Within DFT (r2SCAN), Ba2MoWO6 [Fm-3m] is found to have a net spin moment of 0.20 μB per atom.
Within DFT (r2SCAN), triclinic cupric tungstate (remark: not the ground state) is found to have a net spin moment of 0.17 μB per atom.
Within DFT (r2SCAN), the (110) surface plane of Ga4CuCo5 [P4/mmm, No. 123] (t_film = 6.0 Å) (remark: doubtful) is found to have a net spin moment of 0.49 μB per atom.
Within hybrid DFT (HSE06), Co4Ni2Pt3Cu [Cm] is found to have a net spin moment of 1.12 μB per atom.
Within HSEsol, a 2D form of Sn2VTi2S10 [C2/m, No. 12] (1 layer thick) is found to have a net spin moment of 0.07 μB per atom.
MoHfO4 [I4_1/amd, No. 141] was studied in HISS, where its net spin moment equals 0.33 μB per atom.
Within hybrid DFT (HSE06), the (010) surface of Ti5CrN6 [C2/m] (4.4 Å film) (remark: not the ground state) is found to have a net spin moment of 0.03 μB per atom.
Within DFT-LDA, the (110) surface of Fe2AlSi [P4/mmm] (7.9 Å film) is found to have a net spin moment of 0.38 μB per atom.
Within HISS, Zr2MnIn2S6 [C2/m, No. 12] (remark: not the ground state) is found to have a net spin moment of 0.45 μB per atom.
The (001) surface plane of IrNa2O4 [C2/m, No. 12] (t_film = 15.7 Å) was studied in DFT (PBEsol), where its net spin moment equals 0.10 μB per atom.
A (010) slab of Pt3CoFe2 (~11 Å slab cut parallel to {110} of the tetragonal parent structure, with Ru occupying the outermost Fe sites) was studied in DFT (r2SCAN), where its net spin moment equals 1.52 μB per atom.
A 2D form of Pt2VSSe5 [Cm, No. 8] (1 layer thick) was studied in DFT-LDA, where its net spin moment equals 0.11 μB per atom.
Within OFR2, VZrSe4 [P2_1, No. 4] is found to have a net spin moment of 0.17 μB per atom.
Within DFT (PBEsol), the (100) surface plane of InPt2Np2 [P4/mbm, No. 127] (t_film = 7.6 Å) (remark: not the ground state) is found to have a net spin moment of 1.63 μB per atom.
Within DFT (r2SCAN), the (11-20) surface plane of AlCo3 [P-6m2, No. 187] (t_film = 5.1 Å) is found to have a net spin moment of 1.23 μB per atom.
The (001) surface of Fe2GeO5 [Cmcm] (4.7 Å film) was studied in DFT (PBEsol), where its net spin moment equals 0.80 μB per atom.
Within hybrid DFT (HSE06), PdMo3Se8 [R-3, No. 148] is found to have a net spin moment of 0.33 μB per atom.
Within DFT (PBEsol), a (101) slab of Al5Ni2PtCo2 (approximately 8 Å thick, indexed in the unit cell of the ordered structure) is found to have a net spin moment of 0.10 μB per atom.
Within DFT (r2SCAN), the (11-20) surface plane of PdIr2Fe [R3m, No. 160] (t_film = 8.1 Å) is found to have a net spin moment of 0.78 μB per atom.
Ir3Ca5S6O6 [P-62m, No. 189] was studied in DFT (PBEsol), where its net spin moment equals 0.16 μB per atom.
CoIr2Sc3 [P-3m1, No. 164] was studied in HISS, where its net spin moment equals 0.08 μB per atom.
Within DFT (PBEsol), a (110) film of VFe2Pt3 (about 8 Å thick ({110} on the underlying tetragonal axes), with Co for the outermost Fe) (remark: doubtful) is found to have a net spin moment of 0.78 μB per atom.
Within DFT (PBEsol), the (101) surface of Co3Si [I4/mcm] (8.0 Å film) is found to have a net spin moment of 0.82 μB per atom.
Within HISS, Bi2CeLi3 [C2/m, No. 12] is found to have a net spin moment of 0.17 μB per atom.